monoclinic K6Ge2O7 (#14); r2SCAN meta-GGA; calculated energy gap 3.86 eV
rhombohedral KBiTe2 (#166), at 300 K; r2SCAN+rVV10; median free path ℓ of the phonons that carry heat 10 nm; median group speed of heat-conducting phonon modes 1.4 km s⁻¹; median heat-carrier lifetime 7.8 ps
orthorhombic CaSn2O3 (#62); r2SCAN + SOC; intrinsic Saa(900 K) -827 μV K⁻¹; intrinsic Seebeck coefficient along the b axis at 900 K 208 μV K⁻¹; thermoelectric power of the undoped crystal parallel to the c axis at 900 K -599 μV K⁻¹
monoclinic Hf(AsO4)F (#12), at 300 K; r2SCAN meta-GGA; κ_lat 4.8 W/(m·K); lattice thermal conductivity without isotope scattering 4.8 W/(m·K); lattice thermal conductivity including grain-boundary scattering (100 nm grains) 3.6 W/(m·K); lattice contribution to the thermal diffusivity 2.0 mm²/s; constant-volume heat capacity 2.39 MJ/(m³ K); heat-capacity-weighted anharmonic linewidth (% of frequency) 2.7
Y3CuSiS7 (P63), holes; HSE06 + SOC; Seebeck coefficient at 600 K and a carrier concentration of 1e+18 cm⁻³ 673 μV K⁻¹; Seebeck coefficient at 600 K and a carrier concentration of 1e+19 cm⁻³ 475 μV K⁻¹; Seebeck coefficient at 600 K and a carrier concentration of 1e+20 cm⁻³ 280 μV K⁻¹; Seebeck coefficient at 600 K and a carrier concentration of 1e+21 cm⁻³ 106 μV K⁻¹
Li2BeSiO4 (Pc), at 300 K; r2SCAN meta-GGA; κ_lat 27 W/(m·K); lattice thermal conductivity without isotope scattering 28 W/(m·K); lattice thermal conductivity including grain-boundary scattering (100 nm grains) 15 W/(m·K); lattice contribution to the thermal diffusivity 9.5 mm²/s; constant-volume heat capacity 2.88 MJ/(m³ K); heat-capacity-weighted anharmonic linewidth (% of frequency) 0.68
monoclinic NaNd2RuO6 (#14); r2SCAN and HSE06; static dielectric constant 17.4
orthorhombic BaZnGeSe4 (#40), at 600 K; r2SCAN+rVV10; frequency at which the normalised accumulated lattice thermal conductivity for 100 nm crystallites reaches 50% 35 1/cm; frequency at which the normalised accumulated lattice thermal conductivity for 100 nm crystallites reaches 90% 105 1/cm
Ba2InSbSe5 (Cmc21); r2SCAN + SOC (remark: The undoped crystal's own electrons and holes change the coefficient by 10 μV/K or more up to 10¹⁸ per cm³ at 900 K, and the second set's often at heavier doping and lower temperature too. Those values hang on the gap, and on giving electrons and holes the same relaxation time. r2SCAN usually makes a gap too narrow. HSE06 gives these bands a gap of 1.45 eV); equilibrium electron-hole pair density of the undoped crystal at 600 K 8.5e+14 per cm³; equilibrium electron-hole pair density of the undoped crystal at 900 K 7.6e+16 per cm³
monoclinic PbTi(PO4)2 (#15); HSE06 hybrid DFT; clamped-ion dielectric permittivity ε(∞) 3.52; optical index n 1.88; optical birefringence 0.059; sub-bandgap reflectance 0.093; electronic part of the polarisability (αel) 17.5 Å³ per formula unit
4H-Ba0.5Sr0.5MnO3; r2SCAN+U and HSE06; static dielectric constant 20.8
CaSn(BO3)2 (R-3), B 1s core level; HSE06 hybrid DFT; binding energy relative to the valence band maximum 188.04 eV
tetragonal Ca3BN3 (#123), negative charge carriers (e⁻); HSE06 + SOC; maximum S²σ/τ at 600 K for abs(S) ≥ 100 μV/K 7.0 ×10¹⁰ W/(m K² s); maximum S²σ/τ at 900 K for abs(S) ≥ 100 μV/K 13 ×10¹⁰ W/(m K² s)
Sr2NH (R-3m); r2SCAN meta-GGA; nearest-neighbour bond length d(Sr–N) 2.58 angstrom; nearest-neighbour bond length d(Sr–H) 2.84 angstrom
monoclinic ordered ZnGeAs1.5P0.5 (#5); r2SCAN + SOC (remark: The undoped crystal's own electrons and holes change the coefficient by 10 μV/K or more up to 10¹⁸ per cm³ at 900 K, and the second set's often at heavier doping and lower temperature too. Those values hang on the gap, and on giving electrons and holes the same relaxation time. r2SCAN usually makes a gap too narrow. HSE06 gives these bands a gap of 1.30 eV); 600 K thermoelectric power (TEP) without doping -392 μV K⁻¹; 900 K thermoelectric power (TEP) without doping -244 μV K⁻¹
monoclinic Li2Cu2TeO6 (#12); r2SCAN and HSE06; clamped-ion dielectric permittivity ε(∞) 3.60; ionic dielectric constant ε_ion 7.94; optical index n 1.90; optical birefringence 0.378; sub-bandgap reflectance 0.096; electronic part of the polarisability (αel) 13.1 Å³ per formula unit